Calculated properties

zinc sulfide (ZnS) in P3m1, +1.6% (0001) biaxial strain / SevenNet-l3i5 (machine-learned potential) / strain energy 4.323 meV/atom / average in-plane normal stress (+ tensile, − compressive) 2.086 GPa
Ruddlesden–Popper Sr3Ti2O7 in I4/mmm, +1.6% biaxial strain in the (001) plane, other dimensions held / rigid-ion Morse (force field) / strain energy 5.988 meV/atom / average in-plane normal stress (+ tensile, − compressive) 4.348 GPa
Hf2GeN4 in I-42d, +1.2% uniaxial strain along [001] / r²SCAN / strain energy 1.402 meV/atom / tension-positive uniaxial stress 2.849 GPa
solid hydrogen peroxide (HO), under biaxial strain of +2.4% in the (110) plane, other dimensions fixed / rVV10 / strain energy 1.504 meV/atom / average in-plane normal stress (+ tensile, − compressive) 1.204 GPa
Zn₄MgS₄Se in R3m, under biaxial strain of +3% in the (0001) plane, other dimensions fixed / SOGGA / strain energy 17.40 meV/atom / average in-plane normal stress (+ tensile, − compressive) 4.467 GPa
Ga3Al2Bi3Sb2 in C2, +2.4% biaxial strain in the (001) plane, other dimensions held / SevenNet-l3i5 (machine-learned potential) / strain energy 9.031 meV/atom / average in-plane normal stress (+ tensile, − compressive) 1.829 GPa
In4As2PSb in I-4, +2% biaxial strain in the (001) plane, other dimensions held / GFN1-xTB (tight binding) / strain energy 8.043 meV/atom / average in-plane normal stress (+ tensile, − compressive) 2.110 GPa
AlB₄N₅ in I-4, +4.5% (001) biaxial strain / rSCAN / strain energy 53.12 meV/atom / average in-plane normal stress (+ tensile, − compressive) 26.87 GPa
NaLi2AgI4 in I-42m, -1.5% uniaxial strain along [110] / PBEsol / strain energy 0.215 meV/atom / tension-positive uniaxial stress -0.133 GPa
M-type lutetium tantalate in C2/c, uniaxial strain ε = -1.5% along [001] / PBEsol / strain energy 2.394 meV/atom / tension-positive uniaxial stress -4.338 GPa
BaSr2ZnSi2O8 in P-3m1, -1.5% biaxial strain in the (11-20) plane / PET-OMat-S+D3(BJ) (machine-learned potential) / strain energy 4.168 meV/atom / average in-plane normal stress (+ tensile, − compressive) -3.448 GPa
Mg2SiO4 in P-3m1, +1.2% uniaxial strain along [11-20] / r²SCAN / strain energy 0.650 meV/atom / tension-positive uniaxial stress 1.645 GPa
Rb2TeO3 in P321, +1.5% biaxial strain in the (0001) plane / r²SCAN / strain energy 1.794 meV/atom / average in-plane normal stress (+ tensile, − compressive) 0.827 GPa
SnGe in P-6m2, uniaxial strain ε = -3% along [0001] / GFN1-xTB (tight binding) / strain energy 7.024 meV/atom / tension-positive uniaxial stress -2.555 GPa
Cd2Si2PSbAs2 in C2, +1% uniaxial strain along [010] / PET-MAD-S 1.6 (machine-learned potential) / strain energy 0.415 meV/atom / tension-positive uniaxial stress 0.570 GPa
Cs₂SeI₄ in I4/mmm, +2.4% (001) biaxial strain / optB88-vdW / strain energy 2.922 meV/atom / average in-plane normal stress (+ tensile, − compressive) 0.375 GPa
AgMn2InTe4 in I-42m, +1.5% biaxial strain in the (001) plane, other dimensions held / MACE-MPA-0+D3(BJ) (machine-learned potential) / strain energy 3.672 meV/atom / average in-plane normal stress (+ tensile, − compressive) 1.179 GPa
Mg₂SeTe in R-3m, uniaxial strain ε = +1% along [1-100] / PET-OMat-S (machine-learned potential) / strain energy 0.614 meV/atom / tension-positive uniaxial stress 0.836 GPa
Mo₂WSe₂Te₄ in P-6m2, -4.5% (0001) biaxial strain / rVV10 / strain energy 54.82 meV/atom / average in-plane normal stress (+ tensile, − compressive) -8.305 GPa
Al₃CuP₂Se₂ in P-4m2, +2% (001) biaxial strain / r²SCAN+D3(BJ)-ATM / strain energy 5.717 meV/atom / average in-plane normal stress (+ tensile, − compressive) 2.161 GPa
MgAs₂O₆ in P-31m, uniaxial strain ε = -0.8% along [11-20] / TPSS / strain energy 0.666 meV/atom / tension-positive uniaxial stress -2.297 GPa
Zn₂Cu₂Ca₃P₄ in P-3m1, -4.5% [0001] uniaxial strain, lateral dimensions fixed / r²SCAN / strain energy 14.83 meV/atom / tension-positive uniaxial stress -5.838 GPa
Bi₂SrBaS₅ in Cm, sheared by +1.2% between the [100] and [010] axes / PBEsol / strain energy 0.305 meV/atom / shearing stress (τ) 0.285 GPa
Be₄CdS₂Se₃ in Imm2, +3% [010] uniaxial strain, lateral dimensions fixed / LDA / strain energy 6.635 meV/atom / tension-positive uniaxial stress 4.144 GPa
trigonal selenium in P3₁21, uniaxial strain ε = +2% along [0001] / rev-vdW-DF2 / strain energy 1.943 meV/atom / tension-positive uniaxial stress 1.240 GPa
Al₂Zn₃S₅Se in R3, under biaxial strain of -1.5% in the (0001) plane, other dimensions fixed / PBEsol / strain energy 3.433 meV/atom / average in-plane normal stress (+ tensile, − compressive) -1.821 GPa
BiScBa₂O₆ in R-3, -1% (0001) biaxial strain / mBEEF / strain energy 2.660 meV/atom / average in-plane normal stress (+ tensile, − compressive) -2.665 GPa
TaAlPb₂O₆ in Fm-3m, -2% (001) biaxial strain / SevenNet-l3i5 (machine-learned potential) / strain energy 8.612 meV/atom / average in-plane normal stress (+ tensile, − compressive) -5.725 GPa
MgCd2Te3 in Cmc21, -2.25% uniaxial strain along [001] / TM / strain energy 2.624 meV/atom / tension-positive uniaxial stress -1.012 GPa
Ru2RhNiAl4 in Pmm2, -3% uniaxial strain along [100], other dimensions held / MACE-MPA-0 (machine-learned potential) / strain energy 13.03 meV/atom / tension-positive uniaxial stress -10.98 GPa
BeGaAlTe4 in I-4, -0.8% biaxial strain in the (001) plane / r²SCAN / strain energy 0.801 meV/atom / average in-plane normal stress (+ tensile, − compressive) -0.560 GPa
Pt₅TiP in P4/mmm, sheared by +0.75% between the [110] and [001] axes / MACE-MPA-0 (machine-learned potential) / strain energy 0.136 meV/atom / shearing stress (τ) 0.373 GPa